amorphous SiO2 with 2.1 OSiMe3 and 2.1 OH per nm², C atom (in C5H8O2; bonded to O and 2 C, and to C of the surface) of reacted acetylacetone (enol) (turned into C6H11O2 (with CH3 from the slab, on Si)), coverage 0.69 per nm² by r2SCAN ΔSCF on r2SCAN+rVV10 geometries (remark: not checked against measurements; one small patch, and a learned potential made the glass; the surface is metastable, as it has a lower form; other products may be lower) -> shift in carbon 1s binding energy from that of carbon bonded to O and 2 C in gaseous acetylacetone at heavy-atom distances of 1.25, 1.43 and 1.50 Å -1.39 eV, initial-state part of the C 1s shift (relative to C bonded to O and 2 C in gaseous Hacac, 1.25, 1.43 and 1.50 Å from its heavy neighbours) -0.57 eV, final-state (screening) part of the C 1s shift (relative to C bonded to O and 2 C in gaseous Hacac, 1.25, 1.43 and 1.50 Å from its heavy neighbours) -0.82 eV